ordered W0.6Mo0.4 (No. 69) was studied in DFT (PBEsol), where its enthalpy of formation equals 0.00 eV atom⁻¹. W4Cr (R-3m) was studied in PET-OMat-S (machine-learned potential), where its enthalpy of formation equals 0.06 eV atom⁻¹. Within LAK, the Au-Cu-Sn compound Au3Cu5Sn8 (No. 10) (remark: doubtful: it includes the strain energy of another functional's geometry) is found to have an enthalpy of formation of 0.09 eV atom⁻¹. Within DFT (LDA), ordered Mg0.5Zn0.5Se (No. 156) (remark: doubtful: it includes the strain energy of another functional's geometry) is found to have an enthalpy of formation of -0.93 eV atom⁻¹. niobium nitride (NbN) (No. 109) was studied in DFT (PBE), where its enthalpy of formation equals -1.14 eV atom⁻¹. Measurements on NbN (phase not stated) find a formation enthalpy of -237.42 kJ/mol, or -1.2304 eV/atom (298 K). Si8Ge6SnC (Cm) was studied in BLYP (remark: doubtful: it includes the strain energy of another functional's geometry), where its enthalpy of formation equals 0.27 eV atom⁻¹. Within DFT (PBEsol), Hf2CO (R-3m) is found to have an enthalpy of formation of -1.83 eV atom⁻¹. A sheet of InTe (R3m) (1 layer) was studied in MACE-MPA-0 (machine-learned potential) (remark: doubtful: it includes the strain energy of another functional's geometry), where its enthalpy of formation equals -0.36 eV atom⁻¹. Within PBE+rVV10L, a two-dimensional crystal of In5GaTe5Se (remark: doubtful: it includes the strain energy of another functional's geometry) is found to have an enthalpy of formation of -0.25 eV atom⁻¹. Within DFT (r2SCAN), ordered GaAs0.2Sb0.8 (No. 160) is found to have an enthalpy of formation of -0.26 eV atom⁻¹. Within DFT (PBE), the Ca-Pd compound CaPd5 (No. 191) is found to have an enthalpy of formation of -0.36 eV atom⁻¹. Within DFT (LDA), In3PAsSb (No. 8) (remark: doubtful: it includes the strain energy of another functional's geometry) is found to have an enthalpy of formation of -0.13 eV atom⁻¹.